Simulation summary

DFT (PBEsol) run on CuIn2O4 (I41/amd) finished: unit-cell edge length a = 6.301 Å, lattice parameter c = 8.914 Å
HSE06@PBE run on MgTe, (001) film, about 12 Å thick, with Se for the outermost Te finished: calculated band gap = 1.73 eV
SevenNet-l3i5 (machine-learned potential) run on ordered Sr₀.₂₅Ca₀.₇₅O (#166) finished: min. optical phonon freq. at Γ (imag. as negative) = 96.45 1/cm
DFT-LDA run on Ru₂LaP₂ (#139), (101)-oriented surface, film thickness 3.8 Å finished: electron work function = 4.68 eV